DFT results

Ta3NbRu in C2/m by DFT (r2SCAN) → volume-normalized absorption cross section of a small nanosphere in water (400–700 nm) 12 μm²/μm³, volume-normalized absorption cross section of a small nanosphere in water (700–1350 nm) 3.4 μm²/μm³
Cr1 Ni1 Sb2 in P-3m1, trigonal by DFT (r2SCAN) → volume-normalized absorption cross section of a small nanosphere in water (400–700 nm) 17 μm²/μm³, volume-normalized absorption cross section of a small nanosphere in water (700–1350 nm) 5.6 μm²/μm³
Ga1 La1 Ni2 P1 in P4/nmm, tetragonal by DFT (r2SCAN) → volume-normalized absorption cross section of a small nanosphere in water (400–700 nm) 20 μm²/μm³, volume-normalized absorption cross section of a small nanosphere in water (700–1350 nm) 7.9 μm²/μm³
ZrZnGaAl in Pmmm by DFT (r2SCAN) → volume-normalized absorption cross section of a small nanosphere in water (400–700 nm) 9.6 μm²/μm³, volume-normalized absorption cross section of a small nanosphere in water (700–1350 nm) 7.4 μm²/μm³
Au3 Ba1 Mg2 in Cmcm, orthorhombic by DFT (r2SCAN) → volume-normalized absorption cross section of a small nanosphere in water (400–700 nm) 26 μm²/μm³, volume-normalized absorption cross section of a small nanosphere in water (700–1350 nm) 4.8 μm²/μm³
Ag1 Cr1 Pd2 in P4/mmm, tetragonal by DFT (r2SCAN) → volume-normalized absorption cross section of a small nanosphere in water (400–700 nm) 21 μm²/μm³, volume-normalized absorption cross section of a small nanosphere in water (700–1350 nm) 5.4 μm²/μm³
Al4 Ba1 Ni1 in Cmcm, orthorhombic by DFT (r2SCAN) → volume-normalized absorption cross section of a small nanosphere in water (400–700 nm) 15 μm²/μm³, volume-normalized absorption cross section of a small nanosphere in water (700–1350 nm) 4.6 μm²/μm³
Ir1 La6 Pt2 Ru1 in R3, rhombohedral by DFT (r2SCAN) → volume-normalized absorption cross section of a small nanosphere in water (400–700 nm) 17 μm²/μm³, volume-normalized absorption cross section of a small nanosphere in water (700–1350 nm) 5.7 μm²/μm³